Computed values

compound, space group, method, density of states at the Fermi level [per eV per atom]
MgNiCoO4, "Imma, No. 74", r2SCAN+U, 0.070
La2Pd4Zn3Ge, "P-4m2, No. 115", r2SCAN, 0.49
NiCo2IrSe8, "P2/m, No. 10", r2SCAN, 0.23
Sr2Mg3Al, "R-3m, No. 166", r2SCAN, 0.67
CaLaMg2, "P4/mmm, No. 123", r2SCAN, 0.92
Ba2RuZnN, "P4/mmm, No. 123", r2SCAN+rVV10, 0.51
Mg3Pt5, "Pbam, No. 55", r2SCAN, 0.48
TiNbNi, "Ima2, No. 46", r2SCAN, 0.99
La2PdZn4Al3, P-4m2, r2SCAN, 0.42
TiNbAl6, "P4/mmm, No. 123", r2SCAN, 0.26
Rh2InSn, "I4/mmm, No. 139", r2SCAN, 0.43
Sc2PtGa8, "P4/mmm, No. 123", r2SCAN, 0.32
Ba2Au4InGa3, P-4m2, r2SCAN, 0.56
Ti5S8, "Pm, No. 6", r2SCAN+rVV10, 0.47
Sc6Pd5Sb, "Cmmm, No. 65", r2SCAN, 0.45
Ba5Rh2, "C2/c, No. 15", r2SCAN, 0.68